DFT results

At the PBE level, Ti5S8 (C2/m) (+1.2% biaxial strain in the (001) plane) shows a mean density of states in a window of roughly ±0.4 eV centred on EF of 0.605 states/eV per atom, an energy difference ΔE with respect to the unstrained lattice of 2.625 meV atom⁻¹ and a mean in-plane normal stress in the tension-positive convention of 1.695 GPa.